Mg2RhPd (Fm-3m), neutral Mg vacancy, Mg-rich by r²SCAN → formation energy 3.4 eV